| Formula | Symmetry | Theory | Calculated band gap [eV] |
|---|---|---|---|
| In2GaAlO6 | R3 | HSE06@PBE | 3.8 |